r2SCAN ΔSCF gives the tellurium-carbon pair (Te_As–C_As) in CuAu-type InGaAs2 (In and Ga in alternate (001) planes (the real alloy is mostly random), charge 0, atom: Te with 2 Ga at 2.74 to 2.85 Å and 2 In at 2.84 Å, part of the defect) (remark: such values missed their lab check, which had only other elements; one k-point can split like atoms by about 0.3 eV) a Te 3d binding energy minus that of tellurium substituting for arsenic in charge state +1 of -0.33 eV, an initial-state Te 3d binding-energy shift with respect to the Te_As defect with charge +1 of -0.32 eV and a final-state screening term in ΔEB(Te 3d) relative to Te_As(q = +1) of -0.01 eV.

PBEsol ΔSCF on r2SCAN geometries gives the vacancy-vacancy pair (V_Te–V_Cd) in zinc-blende CdTe (space group F-43m, cubic) (charge +2, atom: Te with 1 Te at 2.81 Å and 2 Cd at 2.86 to 2.91 Å, 2.2 Å from the defect) (remark: such values missed their lab check, which had only other elements; less sure, as charge may have moved towards the hole) a Te 3d binding energy shift with respect to the pristine bulk of 0.76 eV.